crystal  system  theory  remark  initial-state contribution to the Be 1s core-level shift relative to the perfect crystal [eV]  final-state contribution to the Be 1s core-level shift relative to the perfect crystal [eV]
wurtzite beryllium monoxide  (Va_{Be}–Va_{O}) defect complex, charge 0, atom: Be with 3 O at 1.54 to 1.56 Å, 2.0 Å from the defect  r²SCAN ΔSCF  such values missed their lab check, which had only other elements; functionals differ on Be's initial-state shifts  0.65  0.24